DFT results

Formula & Symmetry & Case & Theory & Remark & Result & observed \\
\hline
Au$_4$Ca$_5$Mg & P4/mmm & - & SOGGA & - & electronic DOS in a window of about ±0.2 eV centered on the Fermi energy 0.650 states/eV per atom & - \\
CoRu$_3$Sc$_2$ & R$\bar{3}$m & - & WC & - & electronic DOS in a window of about ±0.2 eV centered on the Fermi energy 0.912 states/eV per atom; spin polarization P close to the Fermi level -23.40 %; largest on-site spin moment 0.610 μB & - \\
AgAl$_4$NiRu$_2$ & P4mm & - & DFT (PBEsol) & - & electronic DOS in a window of about ±0.2 eV centered on the Fermi energy 0.501 states/eV per atom; Hill-averaged shear modulus G$_H$ 82.89 GPa; Young's modulus E in the Hill approximation 212.8 GPa; elastic stiffness constant C$_{11}$ 275.6 GPa; elastic stiffness constant C$_{12}$ 113.5 GPa; elastic stiffness constant C$_{13}$ 125.8 GPa & - \\
TbPdAl5 & P4/mmm & - & LDA (VWN) & - & electronic DOS in a window of about ±0.2 eV centered on the Fermi energy 1.550 states/eV per atom; spin polarization P close to the Fermi level -82.64 %; largest on-site spin moment 5.871 μB & - \\
ZrTi5AlAs2 & Amm2 & - & r2SCAN-L & - & electronic DOS in a window of about ±0.2 eV centered on the Fermi energy 0.439 states/eV per atom & - \\
C$_3$HfNTa$_4$ & Cm & uniaxially strained by -0.5% along [100] & MVS & - & electronic DOS in a window of about ±0.2 eV centered on the Fermi energy 0.402 states/eV per atom & - \\
hexagonal iron germanide & P6/mmm & uniaxially strained by +1.6% along [11$\bar{2}$0] & AM05 & - & electronic DOS in a window of about ±0.2 eV centered on the Fermi energy 0.873 states/eV per atom; spin polarization P close to the Fermi level -59.64 %; largest on-site spin moment 1.436 μB & unstrained FeGe (hexagonal, P6/mmm): ordered moment 1.67 μB (for Fe, 4.2 K) \\
FeSe$_2$Tl & C2/m & -3% uniaxial deformation along [010], cell otherwise fixed & HSE03 & not the ground state; doubtful: this method may have relaxed the cell to another structure than the given one & electronic DOS in a window of about ±0.2 eV centered on the Fermi energy 0.314 states/eV per atom & - \\
Ag$_3$CoSc$_4$ & P4/mmm & +3.6% uniaxial deformation along [001], cell otherwise fixed & EV93 & - & electronic DOS in a window of about ±0.2 eV centered on the Fermi energy 0.847 states/eV per atom; spin polarization P close to the Fermi level 2.92 %; largest on-site spin moment 1.012 μB & - \\
Co$_4$W & I4/m & - & r2SCAN meta-GGA & - & electronic DOS in a window of about ±0.2 eV centered on the Fermi energy 0.724 states/eV per atom; spin polarization P close to the Fermi level -66.91 %; Hill-averaged shear modulus G$_H$ 104.8 GPa; Young's modulus E in the Hill approximation 275.0 GPa; elastic stiffness constant C$_{11}$ 367.5 GPa; elastic stiffness constant C$_{12}$ 184.3 GPa & - \\
Ni$_3$Pt$_2$ & Immm & - & BEEF-vdW & - & electronic DOS in a window of about ±0.2 eV centered on the Fermi energy 1.370 states/eV per atom; spin polarization P close to the Fermi level -65.14 %; largest on-site spin moment 0.694 μB & - \\
CoPd4Zn & P4/mmm & at 6 GPa & DFT-LDA & - & electronic DOS in a window of about ±0.2 eV centered on the Fermi energy 0.734 states/eV per atom; spin polarization P close to the Fermi level -50.18 %; largest on-site spin moment 1.969 μB; magnetocrystalline anisotropy energy (positive for an easy axis) -0.060 meV/atom; magnetocrystalline anisotropy energy per unit volume (positive values favor an easy axis) -0.748 MJ/m³; orbital magnetic moment of the most magnetic element 0.073 μB & - \\
Ca$_2$IrO$_6$Pt & P$\bar{3}$m1 & fixed Ba$_2$IrPtO$_6$ cell & DFT-LDA & - & electronic DOS in a window of about ±0.2 eV centered on the Fermi energy 0.874 states/eV per atom; largest on-site spin moment 0.000 μB & - \\
VPtSe2Te2 & - & sheet & DFT (PBEsol) & - & electronic DOS in a window of about ±0.2 eV centered on the Fermi energy 0.554 states/eV per atom; spin polarization P close to the Fermi level 43.60 %; largest on-site spin moment 0.751 μB & - \\
TiRh & P4/mmm & +1.5% shear strain between [100] and [001] & HSE06 hybrid DFT & - & electronic DOS in a window of about ±0.2 eV centered on the Fermi energy 0.747 states/eV per atom & - \\
AlGaNi$_2$Sr & I$\bar{4}$m2 & - & HSE06 hybrid DFT & - & electronic DOS in a window of about ±0.2 eV centered on the Fermi energy 0.490 states/eV per atom & - \\
AlCu$_3$Ir$_4$ & I4/mmm & - & r2SCAN meta-GGA & - & electronic DOS in a window of about ±0.2 eV centered on the Fermi energy 1.277 states/eV per atom; Hill-averaged shear modulus G$_H$ 90.61 GPa; Young's modulus E in the Hill approximation 243.2 GPa; elastic stiffness constant C$_{11}$ 421.7 GPa; elastic stiffness constant C$_{12}$ 120.5 GPa; elastic stiffness constant C$_{13}$ 230.4 GPa & - \\
GaIr$_2$Ti & Fm$\bar{3}$m & - & AM05+SOC & - & electronic DOS in a window of about ±0.2 eV centered on the Fermi energy 1.148 states/eV per atom & - \\
ReSnS$_{2}$Se$_{2}$ & P$\bar{3}$m1 & - & DFT-LDA & - & electronic DOS in a window of about ±0.2 eV centered on the Fermi energy 0.733 states/eV per atom; spin polarization P close to the Fermi level 24.39 %; largest on-site spin moment 0.486 μB & - \\
HfVMo2N4 & P3m1 & +1% biaxial strain in the (0001) plane & DFT-LDA & doubtful: the average over energy may be far from the value at the Fermi level itself, and can even change the other way & electronic DOS in a window of about ±0.2 eV centered on the Fermi energy 0.469 states/eV per atom & - \\
delafossite CoO$_2$Pd & - & +1.5% shear deformation between [1$\bar{1}$00] and [0001] & HSE12s & - & electronic DOS in a window of about ±0.2 eV centered on the Fermi energy 0.071 states/eV per atom; E$_{strain}$ 0.510 meV/atom; tangential stress 1.083 GPa & - \\
WGa2OF5 & I4mm & - & r2SCAN meta-GGA & doubtful: the average over energy may be far from the value at the Fermi level itself, and can even change the other way & electronic DOS in a window of about ±0.2 eV centered on the Fermi energy 0.590 states/eV per atom & - \\
Au$_6$MnTi & P4/mmm & - & WC & - & electronic DOS in a window of about ±0.2 eV centered on the Fermi energy 0.793 states/eV per atom; spin polarization P close to the Fermi level -0.53 %; largest on-site spin moment 4.011 μB & - \\
AgCl$_6$Fr$_2$ & Fm$\bar{3}$m & at 6 GPa & r2SCAN meta-GGA & - & electronic DOS in a window of about ±0.2 eV centered on the Fermi energy 0.313 states/eV per atom & - \\